First-principles data

Formula & Space group & Case & Functional & Remark & Highest optical phonon frequency at Γ [cm⁻¹] \\
\hline
CN$_2$Nb$_3$Ti & Imm2 & - & DFT (PBEsol) & without LO-TO splitting & 658 \\
LiCdPTe4 & I-4 & -2.4% uniaxial strain along [110] & PET-OMat-S (machine-learned potential) & without LO-TO splitting & 340 \\
Cs$_2$F$_4$Sr & I4/mmm & -0.5% biaxial strain in the (001) plane & DFT (PBEsol) & without LO-TO splitting & 372 \\
SnWMoS6 & Cm & -1% uniaxial strain along [010] & r²SCAN+D3(BJ) & without LO-TO splitting & 435 \\
H$_4$Na$_4$S$_3$Te & Cm & - & hybrid DFT (HSE06) & without LO-TO splitting & 4307 \\
PbSnSe2 & P4/mmm & - & DFT (PBEsol) & without LO-TO splitting & 99 \\
kesterite Ag$_2$SnTe$_4$Zn & - & +2.25% biaxial strain in the (001) plane & PET-OMat-S (machine-learned potential) & without LO-TO splitting & 165 \\
CaO$_4$Zn$_3$ & P-43m & - & PET-OMAD-S (machine-learned potential) & without LO-TO splitting & 508 \\